Computed values

## NbO6Sr2Ti (Fm-3m), neutral O monovacancy (VO), 30-atom cell
DFT-PBEsol results
density of states within about 0.4 eV of the Fermi level: 0.300 states/eV per atom

## CrMoN4W2 (P3m1), neutral W monovacancy (VW) (site 1 of 2), 32-atom cell, from the pure elements
PET-OMat-S (machine-learned potential) results
formation energy: 0.43 eV

## InO8Si2V (I-4m2), neutral antisite vanadium on the Si sublattice (site 1 of 2), 36-atom cell
LDA+U results
net spin moment of the cell: 1 μB
largest spin moment on one atom: 1.013 μB

## B20 RhSn(001) surface, 5.1 Å film
DFT-PBE results
work function: 4.51 eV

## ordered ZrS1.5Se0.5 (P3m1), neutral antisite Se on the S sublattice (SeS) (site 3 of 3), 24-atom cell
PBE+D3(BJ) results
mean outward shift of the defect site's first shell of neighbours: 0.068 Å
largest shift of a host atom: 0.275 Å

## wurtzite CdS (P63mc), neutral Cd vacancy, 36-atom cell
DFT (LDA) results
remark: doubtful: the moment doesn't fit the electron count, so bands are partly filled on this k-mesh
net spin moment of the cell: 0.504 μB
largest spin moment on one atom: 0.119 μB

## ordered HfTe0.5Se1.5, 2D sheet
DFT-PBE results
remark: doubtful: the cell and its end members may not have kept one structure
energy of mixing from HfSe2 and HfTe2 as such sheets: 3.011 meV/atom

## YSc6InN8 (Cmmm), neutral Sc vacancy (site 2 of 2), 32-atom cell
DFT-PBE results
remark: doubtful: the moment doesn't fit the electron count, so bands are partly filled on this k-mesh
net spin moment of the cell: 0.806 μB
largest spin moment on one atom: 0.112 μB